crystal & space group & method & volume [Å³/atom] \\
\hline
TiW & P2$_1$/m & PBE & 16.3 \\
Mg$_5$ZnO$_6$ & C2/m & PBEsol & 9.4 \\
HfTiGe$_2$O$_8$ & Pm & SevenNet-0 (machine-learned potential) & 17.3 \\
MgZnO2 & Pmc21 & PBEsol & 11.8 \\